DFT results

Crystal & Symmetry & Case & Method & Remark & E_vac − E_VBM [eV] \\
\hline
Sc2GaN3(10-10) surface & P-3m1 & thickness t = 10.8 Å & GGA-PBE & - & 4.30 \\
Pb2SSe(11-20) surface & P3m1 & thickness t = 7.6 Å & HSE06@PBE & - & 5.01 \\
WSeTe & - & Va(Se)^0 in a sheet, periodic cell with 36 atoms & GGA-PBE & - & 4.74 \\
ZrSiC2(11-20) surface & R3m & thickness t = 9.9 Å & SCAN & - & 3.68 \\
Zn3S2Se(11-20) surface & P3m1 & thickness t = 7.7 Å & PBE0@PBE & - & 7.08 \\
SnGeTe2(010) surface & Cm & thickness t = 8.5 Å & LDA & - & 4.68 \\
HfZrS2Se2 & P2/m & 2D slab, 1L & PBE0@PBE & - & 6.61 \\
MgLiBi & F-43m & (110) surface, 9.2 Å film & BLYP & doubtful: the cells may differ in a second way, such as a distortion that only some of them made, so their differences needn't come from the stated change & 3.64 \\
Sn2PtSSe5 & Cm & sheet, 1 layer & GGA-PBE & doubtful & 5.65 \\
SiS2 (silicon(IV) sulfide) & P21/c & 2D slab, thickness of 2 layers & HSE06@PBE & - & 7.17 \\
InGaS2 & P-3m1 & sheet, 3 layers & r2SCAN+D4 & doubtful & 6.37 \\
AlBNP & Cm & (010) surface, 7.7 Å film & GGA-PBE & - & 4.49 \\